DFT results

Task: estimate the HSE06, as a correction to r²SCAN+rVV10 result for the (110) facet of tetragonal copper nitroprusside (CuFe(NO)(CN)5) (remark: a learned potential puts a cut that couldn't be used 0.14 J/m² lower).
Answer: HSE06 ionisation potential (IP) 10.53 eV and E_vac − E_CBM (HSE06, most stable face) 6.60 eV

Task: estimate the r²SCAN result for orthorhombic BaZnOSe (space group No. 63).
Answer: ΔHf -1.99 eV per atom

Task: estimate the r²SCAN+U+rVV10 result for monoclinic Gd2MoO6 (space group No. 15).
Answer: bulk modulus 126 GPa

Q: What does r²SCAN give for the (211) facet of cubic Ca3AlO (space group No. 221)?
A: The E_vac − EF is 2.81 eV.

Q: What does r²SCAN+rVV10 give for cubic Ga8Sb7N (space group No. 216)?
A: The total magnetic moment per atom is 0.00 μ_B/atom.

Task: estimate the r²SCAN result for rhombohedral Zn2Ga2O5 (space group No. 160) (remark: without LO-TO splitting).
Answer: ω_max(Γ) 679 1/cm

Q: What does r²SCAN+rVV10 give for the (100) facet of zircon-type LuVO4 (space group No. 141)?
A: The ionization energy is 7.69 eV.

Task: estimate the r²SCAN result for the (010) facet of monoclinic Cs8Hg7MnH8F48 (space group No. 8).
Answer: γ_surf 0.17 J/m²

Q: What does HSE06 give for cubic KF (space group No. 225)?
A: The computed minimum vertical gap between the valence and conduction bands is 8.40 eV.
Experimentally, it has a band gap of 11.0 eV (NaCl structure, approximate value).

Task: estimate the r²SCAN result for tetragonal Nb5Se4 (space group No. 87).
Answer: mean atomic volume 18.9 Å^3/atom

Task: estimate the r²SCAN result for orthorhombic ScNiZn (space group No. 63).
Answer: ΔHf -0.48 eV per atom

Task: estimate the HSE06+D3 result for tetragonal Cu2GaBSe4 (space group No. 82).
Answer: ΔHf -0.41 eV per atom

Q: What does r²SCAN+rVV10 give for La5Pt2O12 (space group C2/m) (remark: the magnetic order is undecided)?
A: The maximum local magnetic moment is 0.17 Bohr magnetons, the spontaneous magnetization is 0.04 T and the lowest energy among non-FM spin configurations, referenced to FM is 0.0 meV per magnetic atom.

Task: estimate the r²SCAN+rVV10 result for orthorhombic CaZrO3.
Answer: computed minimum vertical gap between the valence and conduction bands 4.58 eV

Task: estimate the r²SCAN+rVV10 result for the (110) facet of tetragonal ordered CdTe0.5Se0.25S0.25 (space group No. 82).
Answer: γ_surf 0.44 J/m²

Q: What does r²SCAN give for monoclinic LiSr2Fe2N3 (space group No. 15)?
A: The ΔHf is -0.70 eV per atom.

Q: What does HSE06 give for monoclinic Hg2ZnTe3 (space group No. 9)?
A: The mean atomic volume is 33.0 Å^3/atom.

Task: estimate the r²SCAN result for monoclinic CeMgRu (space group No. 12).
Answer: mean atomic volume 22.5 Å^3/atom

Q: What does a fit to the RPA's screening (on r²SCAN's bands) give for chalcopyrite AgInS2?
A: The reciprocal screening length is 1.23 Å⁻¹.

Task: estimate the r²SCAN+rVV10 result for tetragonal AgMg2AlS4 (space group No. 121).
Answer: shear modulus G 21 GPa and E-modulus 56 GPa

Q: What does r²SCAN give for rhombohedral Sc2CuAl3 (space group No. 166)?
A: The mass density is 3.81 g/cm3, the decomposition energy (negative if stable) is -7 meV atom⁻¹, the cohesion energy is 4.31 eV per atom and the DOS at EF is 0.66 per eV per atom.

Q: What does r²SCAN give for a neutral iron vacancy (VFe) in tetragonal Fe3Ni4Ga (space group No. 123) (at the Fe-rich extreme)?
A: The energy of formation is 0.75 eV.

Q: What does r²SCAN give for rhombohedral NdZnAsO (space group No. 166)?
A: The mass density is 6.65 g/cm3 and the decomposition energy (negative if stable) is 11 meV atom⁻¹.

Q: What does PBEsol give for hexagonal V4AlGeC2 (space group No. 187)?
A: The mean atomic volume is 11.6 Å^3/atom.

Q: What does HSE06 give for CuHg2AlTe4 (space group I-42m)?
A: The computed E_gap is 0.92 eV.

Task: estimate the QSGW result for cubic ordered Mg0.75Zn0.25Te (space group No. 215).
Answer: computed E_gap 3.89 eV

Q: What does HSEsol give for triclinic LuIn3Al8Sb12 (space group No. 1)?
A: The mean atomic volume is 30.7 Å^3/atom.

Task: estimate the HSE06 result for monoclinic Sr2GaSnN (space group No. 11).
Answer: computed E_gap 0.12 eV

Q: What does r²SCAN give for orthorhombic NbW3Mo2 (space group No. 74)?
A: The particle elongation (Gibbs–Wulff construction) is 1, the flatness of the equilibrium crystal shape is 1.02, the surface area fraction of the dominant form on the equilibrium crystal shape is 39 %, the weighted surface energy of the Wulff shape is 3.29 J/m², the E_form (5 nm NP) is 0.356 eV per atom and the Wulff crystal sphericity is 0.95.

Task: estimate the PBEsol result for tetragonal UNiAs2 (space group No. 129).
Answer: ΔHf -0.60 eV per atom

Task: estimate the r²SCAN result for triclinic Ni4P8N (space group No. 1) (nonmagnetic calculation).
Answer: ΔHf -0.25 eV per atom

Q: What does DD-RSH-CAM with spin-orbit coupling give for tetragonal AgCd2GaS4 (space group No. 121)?
A: The computed E_gap is 2.68 eV.
When AgCd2GaS4 (orthorhombic, Pmn21) is measured, the optical gap is 2.15 eV (300 K).